Simulation summary

[r²SCAN+rVV10] polar o-phase HfO2 (Pca2_1) doped with Al on 6.25% of cation sites, with 1.56% of the O sites vacant for charge compensation and a further 3.12% vacant uncompensated, relaxed lattice parameters and positions (zero stress), one Hf30Al2O61 SQS, no configurational averaging: Q_Bader(Al), mean = 2.59 e, Q_Bader(Hf), mean = 2.64 e, Q_Bader(O), mean = -1.39 e
[r²SCAN+rVV10] h-BN-like bulk AlN (layers kept flat) with 2.08% cation-site Zn and 2.08% anion-site O substitution, relaxed lattice parameters and positions (zero stress), one Al47ZnN47O SQS, no configurational averaging: Q_Bader(Al), mean = 2.53 e, Q_Bader(Zn), mean = 1.19 e, Q_Bader(N), mean = -2.52 e, Q_Bader(O), mean = -1.74 e